Computed values

At the r²SCAN+SOC level, stannite copper zinc tin sulfide shows an energy relative to the I-4 structure of 2.73 meV/atom.